| compound | symmetry | case | functional | remark | result |
|---|---|---|---|---|---|
| α-cristobalite SiO₂(101) at 4.9 NH₂/nm² | - | etch step (*O)3Si(NH2) + HF(g) + H2O(g) → (*O)3SiF + H2O(g) + NH3(g) (HF replacing NH2, with H2O as the proton's relay), periodic slab with a lateral area of 1.63 nm² | rev-vdW-DF2//r2SCAN+rVV10 | not checked against measurements; the surface is metastable, as it has a lower form | simultaneous adsorption energy of both reactant molecules (below zero when bound) -1.28 eV; ΔE (separated reactants → separated products) -0.60 eV; net energy change from separated reactants to separated products at the best site located -0.75 eV; energy of the adsorbed products relative to the separated reactants -1.41 eV; total desorption energy of the two gaseous products 0.81 eV |
| HfO2 | Pca21 | Al on Hf's site next to Sc on Hf's site, charge -1, spin 1/2, about C1 symmetry, nucleus: Al with 6 O at 1.91 to 2.03 Å, part of the defect, 1.91 Å from the atom with the most spin | PBEsol on HSE06 geometries | this charge is never the stable one; the electron may be partly the host's own; the isotropic part lacks core polarization | ²⁷Al Fermi contact coupling A_iso -25.3 MHz; ²⁷Al anisotropic hyperfine constant b (A∥ = a + 2b) 0.86 MHz |